DFT results

## ThAs [Fm-3m]
r2SCAN+rVV10 results
remark: metallic, and in good metals electrons carry most of the heat
Wiedemann–Franz estimate of the electron thermal conductivity in r2SCAN at 300 K: 42 W m⁻¹ K⁻¹
Pugh's ductility index (B/G): 2.09
longitudinal acoustic velocity: 4.34 km s⁻¹
vt: 2.35 km s⁻¹
Debye velocity: 2.62 km s⁻¹
Debye temperature: 260 K
glass limit of κ_lat: 0.56 W m⁻¹ K⁻¹